Simulation summary

RPBE//rev-vdW-DF2 run on reaction MoO2I2(g) → Mo(s) + I2(g) + O2(g) (remark: this method missed its lab check, putting depositions too far uphill) finished: ΔE_elec of reaction = 5.62 eV, thermodynamic driving force as ΔG of reaction at 200 °C, each gas at 1 bar = 5.03 eV, thermodynamic driving force as ΔG of reaction at 300 °C, each gas at 1 bar = 4.91 eV, thermodynamic driving force as ΔG of reaction at 400 °C, each gas at 1 bar = 4.80 eV
HSE06 on r²SCAN+rVV10 geometries run on Hf0.5Zr0.5O2 (polar orthorhombic, No. 29) doped with Zn and W on 3.12% and 3.12% of the cation sites respectively, zero stress, single Hf15Zr15ZnWO64 SQS, homogeneous polarization switching via Pbcm, O ions crossing the cation planes (remark: not checked against measurements) finished: polarization reversal barrier = 176.1 meV per formula unit
B3LYP-D4/C-PCM with 12 explicit outer waters run on aqueous [Sb(C10H13N2O8)], octahedral, singlet, ligand bound by 2 amine N and 4 carboxyl O, protonated at carboxyl O; ligand, in any protonation state: ethylenediaminetetraacetate finished: Sb–O(ligand carboxyl) bond distance (mean) = 2.369 Å, average Sb–N(amine) bond length = 2.405 Å, number of hydrogen bonds donated to outer-sphere water molecules = 1, number of H-bonds accepted by the solute from the outer waters = 7
r²SCAN+rVV10 run on hydroxylated α-Al2O3(0001), with 15.3 bridging OH per nm², band of the O-H stretch of weakly hydrogen-bonded OH bonded to two Al (the higher in wavenumber of 2 such; one mode per cell) at the reacting site before the step O-SiMe3* + TiCl4 → O-TiCl3* + SiMe3Cl (earlier: SiMe3(NMe2) binds at O-H and loses NMe2 as HNMe2), 1.4 nm² cell finished: avg. bond length (stretching bonds) = 0.955 Å, Cartesian interatomic force constant along the bond = 51.3 eV/Å², hydrogen-to-carbon distance in the hydrogen bond = 2.22 Å